First-principles data

| Formula | System | Theory | Remark | Result |
|---|---|---|---|---|
| gaseous Hf(GeH3)(NMe2)3 | name: tris(dimethylamido)(germyl)hafnium | ωB97M-V//ωB97X-D3(BJ) | not checked against measurements | IE_v 8.24 eV; ionization energy (adiabatic) 7.63 eV |
| gaseous VEt4 | name: tetraethylvanadium | ωB97M-V//ωB97X-D3(BJ) | not checked against measurements | IE_v 6.90 eV; adiabatic ionisation energy to the rearranged cation 5.51 eV; electron affinity at the fixed neutral geometry 1.02 eV; electron affinity (adiabatic) 1.56 eV; vertical detachment energy of the anion 1.91 eV |
| gaseous Rh(NMe2)2 | name: bis(dimethylamido)rhodium | CCSD(T)//ωB97X-D3(BJ) | not checked against measurements | IE_v 7.09 eV |
| gaseous Co(C2Me2)(CO)2(NO) | name: (2-butyne)dicarbonyl(nitrosyl)cobalt | r2SCAN-D4//ωB97X-D3(BJ) | not checked against measurements | IE_v 7.60 eV; ionization energy (adiabatic) 7.37 eV; electron affinity (adiabatic) 0.94 eV |
| gaseous As(NHMe)3 | name: tris(methylamino)arsine | CCSD(T)//ωB97X-D3(BJ) | not checked against measurements | IE_v 8.26 eV; ionization energy (adiabatic) 7.67 eV |
| gaseous OsO3F2 | name: difluorotrioxoosmium | CCSD(T)//ωB97X-D3(BJ) | not checked against measurements | IE_v 13.80 eV |
| gaseous C2F5CH2OH | name: 2,2,3,3,3-pentafluoro-1-propanol | CCSD(T)//ωB97X-D3(BJ) | - | IE_v 11.77 eV; ionization energy (adiabatic) 11.05 eV |
| gaseous AsPhCl2 | name: dichloro(phenyl)arsine | CCSD(T)//ωB97X-D3(BJ) | not checked against measurements | IE_v 9.64 eV; ionization energy (adiabatic) 9.09 eV; electron affinity at the fixed neutral geometry 0.14 eV; electron affinity (adiabatic) 1.54 eV; vertical detachment energy of the anion 3.51 eV |
| gaseous Co(MeCp)(chd) | name: (1,3-cyclohexadiene)(methylcyclopentadienyl)cobalt | B2GP-PLYP-D3(BJ)//ωB97X-D3(BJ) | not checked against measurements; the double hybrid and the other functionals disagree; spin-contaminated | IE_v 7.95 eV; ionization energy (adiabatic) 6.92 eV; electron affinity (adiabatic) -1.08 eV; vertical detachment energy of the anion -0.39 eV |
| gaseous Mg(SiMe3)Cl | name: chloro(trimethylsilyl)magnesium | PBE0-D3(BJ)//ωB97X-D3(BJ) | not checked against measurements | IE_v 8.41 eV; ionization energy (adiabatic) 7.75 eV; electron affinity (adiabatic) 0.71 eV; vertical detachment energy of the anion 1.31 eV |
| gaseous Co(CO)(NO)(PMe3) | name: carbonyl(nitrosyl)(trimethylphosphine)cobalt | PBE0-D3(BJ)//ωB97X-D3(BJ) | not checked against measurements | IE_v 6.77 eV; ionization energy (adiabatic) 6.43 eV; electron affinity at the fixed neutral geometry 0.43 eV; electron affinity (adiabatic) 0.83 eV; vertical detachment energy of the anion 1.15 eV |
| gaseous W(CO)5(thf) | name: pentacarbonyl(tetrahydrofuran)tungsten | r2SCAN-D4//ωB97X-D3(BJ) | not checked against measurements | IE_v 7.52 eV; ionization energy (adiabatic) 7.40 eV; electron affinity at the fixed neutral geometry 0.65 eV; adiabatic electron affinity (AEA) with the anion as a loose complex of fragments 1.33 eV; vertical detachment energy of the anion (weakly bound fragments) 2.54 eV |
| gaseous Ta(SiH3)F4 | name: tetrafluoro(silyl)tantalum | CCSD(T)//ωB97X-D3(BJ) | not checked against measurements | IE_v 10.68 eV; adiabatic ionisation energy to the rearranged cation 8.36 eV; electron affinity at the fixed neutral geometry 0.78 eV; electron affinity (adiabatic) 1.51 eV; vertical detachment energy of the anion 2.16 eV |
| gaseous Zn(dmp)2 | name: bis(3-dimethylaminopropyl)zinc | r2SCAN-D4//ωB97X-D3(BJ) | not checked against measurements | IE_v 7.05 eV; ionization energy (adiabatic) 6.30 eV |
| gaseous Mo(CO)3(PH3) | name: tricarbonyl(phosphine)molybdenum | CCSD(T)//ωB97X-D3(BJ) | not checked against measurements | IE_v 7.84 eV; ionization energy (adiabatic) 7.54 eV; electron affinity at the fixed neutral geometry 1.09 eV; electron affinity (adiabatic) 1.25 eV; vertical detachment energy of the anion 1.32 eV |
| gaseous SbMe2(NEt2) | name: (diethylamido)dimethylantimony | ωB97M-V//ωB97X-D3(BJ) | not checked against measurements | IE_v 7.60 eV; ionization energy (adiabatic) 7.10 eV |
| gaseous Se(OiPr)2 | name: diisopropoxoselenium | r2SCAN-D4//ωB97X-D3(BJ) | not checked against measurements | IE_v 8.13 eV; ionization energy (adiabatic) 7.59 eV; electron affinity (adiabatic) 1.05 eV; vertical detachment energy of the anion 2.52 eV |
| gaseous Co(EtCp)(OH) | name: (ethylcyclopentadienyl)(hydroxo)cobalt | ωB97M-V//ωB97X-D3(BJ) | not checked against measurements; spin-contaminated | IE_v 8.02 eV |
| gaseous NiH(dmamp) | name: (1-dimethylamino-2-methyl-2-propoxo)hydridonickel | ωB97M-V//ωB97X-D3(BJ) | not checked against measurements; spin-contaminated | IE_v 8.47 eV |
| gaseous SnCl3(NMe2) | name: trichloro(dimethylamido)tin | CCSD(T)//ωB97X-D3(BJ) | not checked against measurements | IE_v 9.11 eV; ionization energy (adiabatic) 8.39 eV; electron affinity at the fixed neutral geometry 0.54 eV; electron affinity (adiabatic) 1.91 eV; vertical detachment energy of the anion 3.17 eV |
| gaseous MnCp(CO)(PH3) | name: carbonyl(cyclopentadienyl)(phosphine)manganese | B2GP-PLYP-D3(BJ)//ωB97X-D3(BJ) | not checked against measurements; a ground state's spin is unsure; spin-contaminated | IE_v 5.98 eV; ionization energy (adiabatic) 5.67 eV; electron affinity at the fixed neutral geometry 0.38 eV; electron affinity (adiabatic) 0.97 eV |
| gaseous TaCl4(hfac) | name: tetrachloro(hexafluoroacetylacetonato)tantalum | PBE0-D3(BJ)//ωB97X-D3(BJ) | not checked against measurements | IE_v 10.26 eV; ionization energy (adiabatic) 9.78 eV; electron affinity at the fixed neutral geometry 2.89 eV; electron affinity (adiabatic) 3.42 eV; vertical detachment energy of the anion 4.03 eV |
| gaseous Sb(SiMe3)Cl2 | name: dichloro(trimethylsilyl)antimony | ωB97M-V//ωB97X-D3(BJ) | not checked against measurements | IE_v 8.55 eV; ionization energy (adiabatic) 8.04 eV; electron affinity at the fixed neutral geometry 0.27 eV; electron affinity (adiabatic) 1.78 eV; vertical detachment energy of the anion 3.51 eV |
| gaseous InCp3 | name: tris(cyclopentadienyl)indium | r2SCAN-D4//ωB97X-D3(BJ) | not checked against measurements | IE_v 7.47 eV; ionization energy (adiabatic) 7.28 eV; adiabatic electron affinity EA_ad (anion undergoes rearrangement) 1.47 eV; anion VDE (rearranged anion structure) 2.06 eV |